SevenNet-l3i5 (machine-learned potential) run on Li3AlCu12 [Im-3m] finished: bulk modulus B = 105 GPa
MACE-MPA-0 (machine-learned potential) run on TaNb5Co4Cu2 [I4/mmm] finished: bulk modulus B = 163 GPa
PET-OMat-S (machine-learned potential) run on SnGe₃CSi₇ [Cm] finished: bulk modulus B = 78 GPa
r2SCAN+D3(BJ) run on AlGaSn₂Te₂ [P2/m] finished: bulk modulus B = 27 GPa
DFT-PBEsol run on TiTaB₃ [Cmcm] finished: bulk modulus B = 282 GPa
DFT-HSE06 run on MgHgZn₂Te₂Se₂ [P1] finished: bulk modulus B = 48 GPa
DFT-PBEsol run on Mg₄ZrAg₅ [P4/mmm] finished: bulk modulus B = 79 GPa
DFT-PBEsol run on La₃Ga₄ [Immm] finished: bulk modulus B = 57 GPa